A $\mathrm{Vac_{Se}}^{0}$ center (site 2 of 3) in a sheet of Pt$_2$Hf$_2$S$_3$Se$_5$ (36-atom supercell, elemental reference states) was studied in r2SCAN meta-GGA, where its defect formation enthalpy ΔH$_f$ equals 1.24 eV.